DFT results

| compound | case | theory | remark | result |
|---|---|---|---|---|
| Si dangling bond (Si₂O back-bonds) near the interface of SiO₂ with Si₀.₇₅Ge₀.₂₅(001) strained to the Si lattice | 0.7 Å into the Si0.75Ge0.25 from interface 2, total charge 0, reaction: Si-H → bare Si + H on a nearby anion | HSE06 + transition-state theory with a kT/h prefactor | one path at one site in one model; this method missed its lab check | log10 of the zero-point-corrected forward rate per second (at 125 °C) -27.0; log10 of the zero-point-corrected forward rate per second (at 400 °C) -10.4; log10 of the zero-point-corrected reverse rate per second (at 125 °C) 6.1; log10 of the zero-point-corrected reverse rate per second (at 400 °C) 9.1 |
| threefold-coordinated C atom (Si_3≡C•) near the interface of SiO₂ on polar 4H-SiC faces | 0.8 Å into the 4H-SiC from interface 2, the C face, (000-1), of 4H-SiC against SiO2, total charge 0, reaction: C• + H2 → C-H + H | HSE06 + transition-state theory with a kT/h prefactor | one path at one site in one model; this method missed its lab check | log10 of the zero-point-corrected forward rate per second (at 125 °C) 5.3; log10 of the zero-point-corrected forward rate per second (at 400 °C) 8.6; log10 of the zero-point-corrected reverse rate per second (at 125 °C) 6.4; log10 of the zero-point-corrected reverse rate per second (at 400 °C) 9.3 |
| an O vacancy near the interface of amorphous SiO2 on amorphous InGaZnO4 | 3.1 Å into the amorphous InGaZnO4 from interface 2, total charge +1, reaction: H in the O vacancy → the vacancy + H on a nearby anion | r2SCAN + transition-state theory with a kT/h prefactor | one path at one site in one model; not checked against measurements | log10 of the zero-point-corrected forward rate per second (at 125 °C) 1.6; log10 of the zero-point-corrected forward rate per second (at 400 °C) 6.4 |
| a regular Si-Si bond near the interface of SiO2 on Si(001) | 0.2 Å into the amorphous SiO2 from interface 2, total charge 0, reaction: Si-Si + NH3 → Si-NH2 + H-Si | RPBE + transition-state theory with a kT/h prefactor | one path at one site in one model; the bonds that change differ from those named; not checked against measurements | log10 of the zero-point-corrected forward rate per second (at 125 °C) -21.8; log10 of the zero-point-corrected forward rate per second (at 400 °C) -7.4; log10 of the zero-point-corrected reverse rate per second (at 125 °C) 5.0; log10 of the zero-point-corrected reverse rate per second (at 400 °C) 8.5 |
| a regular O atom near the interface of HfO2/SiO2 on Si(001) | 1.3 Å into the amorphous SiO2 from interface 1, the upper (001) face of Si against SiO2, total charge +1, reaction: H in a bond of the channel → H on the interface's O | HSE06 + transition-state theory with a kT/h prefactor | one path at one site in one model; the reactants have a lower arrangement; not checked against measurements | log10 of the zero-point-corrected forward rate per second (at 125 °C) -7.4; log10 of the zero-point-corrected forward rate per second (at 400 °C) 1.1 |
| a regular O atom near the interface of amorphous Al2O3 on ZnO(11-20) | 5.3 Å into the amorphous Al2O3 from interface 1, total charge +1, reaction: O-H → H on another O, sought towards the channel's middle | r2SCAN + transition-state theory with a kT/h prefactor | one path at one site in one model; may include a change elsewhere in the stack; not checked against measurements | log10 of the zero-point-corrected forward rate per second (at 125 °C) 0.6; log10 of the zero-point-corrected forward rate per second (at 400 °C) 5.9; log10 of the zero-point-corrected reverse rate per second (at 125 °C) 1.9; log10 of the zero-point-corrected reverse rate per second (at 400 °C) 6.6 |
| a Si dangling bond (backed by three N) near the interface of Si3N4 on the polar faces of GaN | 5.1 Å into the amorphous Si3N4 from interface 2, the N face, (000-1), of GaN against Si3N4, total charge 0, reaction: Si• + NH3 → Si-NH2 + H | HSE06 + transition-state theory with a kT/h prefactor | one path at one site in one model; the bonds that change differ from those named; the released atom ends up bonded, not free; a carrier stays in the bands, so the reacting atoms have another charge; not checked against measurements | log10 of the zero-point-corrected forward rate per second (at 125 °C) 5.2; log10 of the zero-point-corrected forward rate per second (at 400 °C) 8.6; log10 of the zero-point-corrected reverse rate per second (at 125 °C) 5.3; log10 of the zero-point-corrected reverse rate per second (at 400 °C) 8.6 |
| a Si dangling bond (backed by two Ge and one O) near the interface of HfO2/SiO2 on Si0.75Ge0.25(001) strained to Si | 0.4 Å into the Si0.75Ge0.25 from interface 4, the lower (001) face of Si0.75Ge0.25 against SiO2, total charge 0, reaction: Si• + H2O → Si-OH + H | LC-ωPBE + transition-state theory with a kT/h prefactor | one path at one site in one model; the molecule starts bonded to another atom; the released atom ends up bonded, not free; more than one step, with one saddle converged; not checked against measurements | log10 of the zero-point-corrected forward rate per second (at 125 °C) -8.5; log10 of the zero-point-corrected forward rate per second (at 400 °C) 0.4 |